Calculated properties

compound  case  method  remark  Ga 2p core-level binding energy shift relative to the Ga average in the defect-free film [eV]
InGaZnO4 in the amorphous state  Ga atom (neighbours O at 1.85, 1.85, 1.87 and 1.87 Å; nearest metal Ga at 3.03 Å; 3.84 Å from the defect) at interstitial H (charge +1; as a hydroxyl; nearest metals Zn at 2.2 Å, Zn at 2.4 Å, In at 2.5 Å, Ga at 2.7 Å and Ga at 2.8 Å)  LAK ΔSCF on r²SCAN geometries  not checked against measurements; a learned potential made the glass; without the cell's charged background, about 0.2 eV higher per unit of positive charge  0.31
non-crystalline In–Ga–Zn oxide with [In]:[Ga]:[Zn] = 3:1:1  Ga atom (with a share of the trapped electrons; neighbours O at 1.78, 1.92 and 2.02 Å; nearest metal Ga at 2.34 Å; 3.4 Å from the defect) at interstitial H (charge -1; as a hydroxyl; nearest metals Ga at 2.5 Å, In at 2.7 Å, In at 3.0 Å, In at 3.0 Å and In at 3.3 Å)  HSE06 ΔSCF on r²SCAN geometries  not checked against measurements; a learned potential made the glass; it may ionize in a larger cell; metals trap two of the electrons, and in HSE06 such forms are almost never as stable as charge +1; includes a lasting rearrangement of the glass; without the cell's charged background, about 0.2 eV higher per unit of positive charge  -0.98